Calculated properties

crystal	space group	method	remark	result	observed
Ti4BaO9	Pmmn, no. 59	r2SCAN	-	calculated band gap 3.22 eV	band gap 3.7 eV
SrRuO3	R-3	r2SCAN	the magnetic order is undecided	net moment 0.00 μB/atom	SrRuO3 (orthorhombic perovskite, Pnma): saturation moment per atom 0.28 μB
Ag16Be8Ge7TeO32	C2	HSE06	-	energy of formation -1.32 eV/atom	-
Al3SbI6	P21, no. 4	r2SCAN+rVV10	-	shear modulus 8 GPa; Young's modulus 20 GPa	-
Al3AgAsPS2	Pmc21, no. 26	r2SCAN, without spin-orbit coupling, averaged at 300 K, over all directions	-	mean hole mass 0.82 mₑ	-
AlBiO3	R-3, no. 148	DD-RSH-CAM with spin-orbit coupling	-	calculated excess of the least direct gap over the band gap by DD-RSH-CAM 0.64 eV	-
Cs4Ta7Se14	P-6	r2SCAN	-	shear modulus 22 GPa; Young's modulus 57 GPa	-
ThFeSn	F-43m	r2SCAN	-	volume 24.3 Å³/atom	-